DFT results

Task: estimate the PBEsol result for the band of the bend of CH bonded to two C and Hf (mixed with the C-C stretch of CH bonded to two C and Hf; the 4th highest in wavenumber of 6 such; 2 modes per cell) at the reacting site before the step O-Hf(C5H5)(NMe2)(OH)* + H2O → O-Hf(C5H5)(OH)2* + HNMe2 (earlier: HfCp(NMe2)3 binds at O-H and loses NMe2 as HNMe2, then H2O replaces the grafted group's NMe2 with OH, releasing HNMe2) on α-cristobalite SiO₂(101) surface with 4.9 single silanol groups per nm² (simulation cell of 1.6 nm²) (remark: such values missed their lab check in r2SCAN+rVV10).
Answer: harmonic band position averaged over modes with intensities as weights 1004 cm^-1

Task: estimate the rev-vdW-DF2 result for the band of the symmetric Ru-C stretch of CH bonded to two C and Ru (mixed with the skeletal bend at Ru bonded to five C and N; one mode per cell) at the reacting site after the step N-H* + Ru(EtCp)(dmpd) → N-Ru(EtCp)* + Hdmpd (dmpd = 2,4-dimethylpentadienyl) on (0001)-oriented β-Si₃N₄ with 6.0 NH₂ and 6.0 NH surface species per nm² (simulation cell of 1.5 nm²) (remark: such values missed their lab check in r2SCAN+rVV10; the product may have lower forms; less sure, as it couples to atoms that were held).
Answer: harmonic normal-mode frequency 407 cm^-1

Task: estimate the PBEsol result for the band of the O-C stretch of CH3 bonded to O (one mode per cell) at the reacting site before the step OMe* + H* → MeOH (earlier: MeOH dissociates at a bond to H) on bare Rh(111) (1.0 nm² cell) (remark: such values missed their lab check in r2SCAN+rVV10).
Answer: harmonic normal-mode frequency 1012 cm^-1

Q: What does RPBE at r²SCAN's lattice give for the V_P-N_P complex in cubic InP in No. 216 (charge -1, C1 symmetry, local vibrational mode: the 3rd highest of 3)?
A: The vibrational wavenumber in the harmonic approximation using a cell with 64 sites and a single k point is 383 cm^-1.

Task: estimate the PBEsol result for the band of the antisymmetric C-H stretch of CH3 bonded to N (the higher in wavenumber of 2 such; 2 modes per cell) at the reacting site after the step SiMe3(NMe2) → SiMe3* + NMe2* on GaAs(110) (bare) (simulation cell of 1.4 nm²) (remark: the product may have lower forms).
Answer: harmonic band position averaged over modes with intensities as weights 2980 cm^-1

Q: What does rev-vdW-DF2 give for the band of the rock of CH3 bonded to Al (mixed with the Al-C stretch of CH3 bonded to Al; the 3rd highest in wavenumber of 4 such; one mode per cell) at the reacting site before the step AlMe2* → AlMe* + Me* (earlier: AlMe3 monomer dissociates at its bond to Me) on pristine amorphous InGaZnO₄ (simulation cell of 1.2 nm²) (remark: such values missed their lab check in r2SCAN+rVV10; one small patch, and a learned potential made the glass)?
A: The harmonic normal-mode frequency is 602 cm^-1.

Task: estimate the PBEsol result for the band of the bend of CH bonded to two C and Si (mixed with the bend of CH bonded to two C; C-C stretch of CH bonded to two C; the 3rd highest in wavenumber of 3 such; one mode per cell) at the reacting site after the step Si-H* + CoCp2 → Si-C5H5* + CoH(C5H5) on Si(100)-(2×1)-H phase with all dimers doubly occupied as H–Si–Si–H (simulation cell of 1.2 nm²) (remark: the product may have lower forms).
Answer: harmonic normal-mode frequency 909 cm^-1

Task: estimate the rev-vdW-DF2 result for the band of the Hf-Cl stretch of Cl bonded to Hf (one mode per cell) at the reacting site after the step HfCl4 → HfCl3* + Cl* on GaN(10-10) (bare) (simulation cell of 1.0 nm²) (remark: the product may have lower forms; less sure, as it couples to atoms that were held).
Answer: harmonic normal-mode frequency 385 cm^-1

Task: estimate the HSE06 at r²SCAN's lattice result for Be_Zr in baddeleyite (ZrO₂) (charge -2, C1 symmetry, local vibrational mode: the highest of 2) (remark: its lab check passed, but had no case like this).
Answer: mode frequency (harmonic) 1015 cm^-1

Task: estimate the PBEsol result for the C_S-C_S complex in 2H-WS₂ (2H polytype, at the measured lattice, charge 0, D3h symmetry, local vibrational mode: the 2nd highest of 5, shared by the defect's C and C).
Answer: mode frequency (harmonic) 694 cm^-1

Task: estimate the r²SCAN+rVV10 result for a gain peak (mostly the symmetric C-H stretch of CH3 bonded to N; the higher in wavenumber of 2 such) in the infrared difference spectrum (after less before, reacting groups only, field normal to the surface, 20 cm-1 line width) of the step Hf(NMe2)4 → Hf(NMe2)3* + NMe2* on Ru(0001), with a quarter layer of O in hcp hollows (2×2) (1.0 nm² cell) (remark: such values missed their lab check in r2SCAN+rVV10; the product may have lower forms).
Answer: harmonic normal-mode frequency 2970 cm^-1

Q: What does r²SCAN+rVV10 give for the band of the bend of OH bonded to Hf (one mode per cell) at the reacting site before the step O-H* + AlEt3 → O-AlEt2* + C2H6 on hydroxylated monoclinic HfO₂(-111) slab carrying 2.3 bridging and 2.3 terminal OH groups per square nanometer (simulation cell of 1.3 nm²) (remark: such values missed their lab check in r2SCAN+rVV10)?
A: The harmonic normal-mode frequency is 691 cm^-1.

Task: estimate the rev-vdW-DF2 result for the band of the C-H stretch of CH3 bonded to N (the higher in wavenumber of 2 such; 2 modes per cell) at the reacting site after the step SiMe2(NMe2)2 → SiMe2(NMe2)* + NMe2* on bare α-Al2O3(0001) (1.4 nm² cell) (remark: such values missed their lab check in r2SCAN+rVV10; other bonds also changed, which the equation doesn't show; the product may have lower forms).
Answer: harmonic band position averaged over modes with intensities as weights 2972 cm^-1

Task: estimate the rev-vdW-DF2 result for the band of the antisymmetric C-H stretch of CH3 bonded to O (2 modes per cell) at the reacting site before the step OMe* → O* + CH3* (earlier: OMe is adsorbed alone) on clean Mo(110) (simulation cell of 1.1 nm²) (remark: such values missed their lab check in r2SCAN+rVV10).
Answer: harmonic band position averaged over modes with intensities as weights 3015 cm^-1